First-principles data

When cubic Mg1 Si1 Zn1 in F4̄3m is calculated with GAM, the volume is 17.7 A^3/atom.

We ran HSE06 on LaMnCoP2 in I-4m2 and found that its bulk modulus B is 128 GPa.

When orthorhombic ordered Ba₀.₅Sr₀.₅Ag₂GeSi in Amm2 is calculated with PBEsol, the heat of formation is -0.36 eV/atom.

We ran evGW0@r2SCAN on orthorhombic ordered In₀.₅Ga₀.₂₅Al₀.₂₅As in Pmm2 and found that its computed band gap is 1.08 eV.

We ran MN15-L on rhombohedral ordered Ba₀.₅Sr₀.₅Te in R3m and found that its computed band gap is 1.62 eV.

We ran r2SCAN on orthorhombic N1 O1 Sb1 in I2₁2₁2₁ and found that its lowest zone-center optical phonon frequency (negative if imaginary) is 143.8 1/cm.

When BaMgAsF in P4/nmm is calculated with TM, the heat of formation is -2.16 eV/atom.

When rhombohedral Mo4 Zr1 in R3̄m is calculated with PBEsol, the density of states within about 0.2 eV of the Fermi energy is 0.568 states/eV per atom.

When orthorhombic C1 Nb2 in Pnnm is calculated with r2SCAN, the density of states within about 0.2 eV of the Fermi energy is 0.397 states/eV per atom, the direction-averaged Drude plasma frequency is 3.809 eV and the product of resistivity and electron mean free path, averaged over directions is 15.97 10⁻¹⁶ Ω m².

We ran r2SCAN on tetragonal ordered BaS₀.₅Te₀.₅ in P4/mmm and found that its volume is 38.9 A^3/atom.

When orthorhombic Cu2 O3 Si1 in Cmc2₁ is calculated with PBEsol, the vt (polycrystal) is 1.956 km/s and the Debye temperature from elastic constants is 276.1 K.

When monoclinic ordered Ga₀.₅Al₀.₅As in Cm is calculated with r2SCAN, the lowest zone-center optical phonon frequency (negative if imaginary) is 66.15 1/cm, the average high-frequency dielectric constant is 9.551 and the directionally averaged long-wavelength refractive index is 3.091.

We ran LAK on SrBO3 in P1 (remark: doubtful) and found that its direction-averaged hole mass mh (harmonic mean) is 3.188 m_e.

We ran r2SCAN on ScPdCoGa in F-43m (remark: not the ground state) and found that its heat of formation is -0.64 eV/atom.

When orthorhombic ordered Hf₀.₂₅Zr₀.₇₅Pt₂ in Immm is calculated with PET-OMAD-S (machine-learned potential), the volume is 17.0 A^3/atom.

When orthorhombic Ga2 In3 Mg1 O8 in Imm2 is calculated with HSE06, the heat of formation is -1.76 eV/atom.

We ran PET-OMAD-S (machine-learned potential) on RuAl7 in P-1 and found that its volume is 15.0 A^3/atom.

When rhombohedral Ba1 Na4 P2 in R3̄m is calculated with PBEsol, the heat of formation is -0.52 eV/atom.

We ran r2SCAN+rVV10 on monoclinic Al1 In1 O7 Si2 in C2 and found that its heat of formation is -2.86 eV/atom.

When cubic Rh1 Ru1 Zr2 in Fm3̄m is calculated with HSE06, the density of states within about 0.2 eV of the Fermi energy is 0.726 states/eV per atom and the Fermi velocity averaged over the Fermi surface is 4.364 10⁵ m/s.

When trigonal Hf1 Pt1 S3 Te1 in P3m1 is calculated with LDA, the computed lowest direct bandgap is 0.886 eV.

When trigonal Al3 Cu2 Mo3 in P3m1 (same cell size and shape as Ta₃Cu₂Al₃) is calculated with HSE06, the density of states within about 0.2 eV of the Fermi energy is 0.443 states/eV per atom.

When Sr3Co2O6 in I4/mmm is calculated with PBEsol (remark: without LO-TO splitting), the top zone-centre optical mode is 566 1/cm.

When rhombohedral Ag2 Sr1 Zn1 in R3m is calculated with PBEsol, the elastic tensor component C13 is 24.79 GPa, the elastic tensor component C33 is 53.29 GPa, the elastic tensor component C44 is 13.93 GPa, the direction-averaged Drude plasma frequency is 5.765 eV, the in-plane Drude plasma frequency is 6.573 eV and the ħω_p,c is 3.646 eV.

When cubic As1 Li3 Se4 in P4̄3m is calculated with SCAN+rVV10, the electron effective mass m* is 0.27 m_e.

When Ba2TeCl2 in P-3m1 is calculated with LDA, the electron effective mass m* is 0.51 m_e.

We ran r2SCAN0+SOC on rhombohedral ordered GaP₀.₂As₀.₂Sb₀.₆ in R3m (-0.8% equibiaxial strain in (101̄0)) and found that its volume is 25.1 A^3/atom.

When orthorhombic Al1 Co10 Ti1 in Imm2 is calculated with GAM (remark: doubtful), the density of states within about 0.4 eV of the Fermi energy is 1.187 states/eV per atom, the spin polarization near EF is -68.07 %, the highest spin moment of any atom is 1.692 Bohr magnetons and the alloy formation enthalpy from the P6̄2m parent compounds Co₅Al and Co₅Ti is 8.726 meV/atom.

We ran AM05 on rhombohedral ordered Zn₀.₇₅Cd₀.₂₅CN₂ in R3̄m (remark: doubtful: it includes the strain energy of another functional's geometry) and found that its alloy formation enthalpy from the R3̄m parent compounds CdCN₂ and ZnCN₂ is 14.95 meV/atom.

When triclinic Br5 Cd1 Cl1 Rb1 Y1 in P1 (uniaxially strained by -1% along [001]) is calculated with MACE-MPA-0 (machine-learned potential), the volume is 39.7 A^3/atom.

When monoclinic As3 Ga3 In1 N1 in Pm (+1% equibiaxial strain in (010)) is calculated with TM, the density of states within about 0.2 eV of the Fermi energy is 0.053 states/eV per atom.

When tetragonal ordered CaS₀.₂₅Se₀.₇₅ in P4/mmm is calculated with r2SCAN, the heat of formation is -2.35 eV/atom.